Calculated properties

We ran r²SCAN+rVV10 on F4S (space group Fdd2) and found that its formation energy is -1.76 eV per atom.
When AgAlAsFO4 (space group Pnna) is calculated with r²SCAN+rVV10, the formation energy is -2.03 eV per atom.
When F11Nb2O13Ta6 (space group C2/m) is calculated with DFT-PBEsol, the formation energy is -3.00 eV per atom.
We ran r²SCAN+rVV10 on Cl6Te2Zr3 (space group P-3m1) (spin polarization neglected) and found that its formation energy is -1.81 eV per atom.
When F3Li6NiO6V2 (space group P-31m) is calculated with r²SCAN+U, the formation energy is -2.56 eV per atom.
When Cs4FeO6Ru (space group Amm2) is calculated with r²SCAN+U, the formation energy is -1.51 eV per atom.
When half-Heusler AuMgSn is calculated with DFT-r2SCAN, the formation energy is -0.47 eV per atom.
When As2Ga3NaSe2Zn (space group P3m1) is calculated with DFT-r2SCAN, the formation energy is -0.67 eV per atom.